Computed values

| Compound | Case | Method | Remark | Result |
|---|---|---|---|---|
| amorphous In-Ga-O with In:Ga = 1:2 | O atom (bonded to 2 In and 2 Ga at 1.83 to 2.62 Å), pristine, quenched model 7 | HSE06 on r2SCAN geometries | such values missed their lab check; a learned potential made the glass | quadrupole coupling C_Q of ¹⁷O -3.46 MHz |
| amorphous In-Ga-O with In:Ga = 2:1 | O atom (neighbours Ga at 1.86 Å (which has 4 O), In at 2.12 Å (6 O), In at 2.14 Å (5 O); 2.58 Å from the defect) at interstitial H (charge -1; as H on metal; nearest metals In at 1.8 Å, In at 1.8 Å, Ga at 3.0 Å, Ga at 3.1 Å and In at 3.3 Å) | LAK on r2SCAN geometries | such values missed their lab check; a learned potential made the glass; usually not the lowest form at this charge | quadrupole coupling C_Q of ¹⁷O 4.04 MHz; field-gradient asymmetry η 0.10 |
| amorphous InGaZnO4 generated with a cooling rate of 270 K/ps | O atom (bonded to 1 In and 2 Ga; 2.79 Å from the defect) at an O vacancy with one H 2.7 Å away (charge -1; as H on metal; the missing O was bonded to 1 In, 1 Ga and 1 Zn; the metals nearest to the vacant site are In at 1.3 Å, Ga at 1.6 Å, Zn at 2.7 Å, In at 3.1 Å and Ga at 3.4 Å) | r2SCAN meta-GGA | such values missed their lab check; a learned potential made the glass; metals trap two of the electrons, and in HSE06 such forms are almost never as stable as charge +1 | quadrupole coupling C_Q of ¹⁷O 6.21 MHz; field-gradient asymmetry η 0.35 |
| amorphous Ga-Zn-O with Ga:Zn = 5:1 | O atom (bonded to 3 Ga; 3.18 Å from the defect) at interstitial H (charge -1; as a hydroxyl; nearest metals Ga at 2.2 Å, Zn at 2.5 Å, Ga at 2.5 Å, Ga at 2.7 Å and Ga at 3.1 Å) | HSE06 on r2SCAN geometries | such values missed their lab check; a learned potential made the glass; metals trap two of the electrons; includes a lasting rearrangement of the glass | quadrupole coupling C_Q of ¹⁷O 5.62 MHz |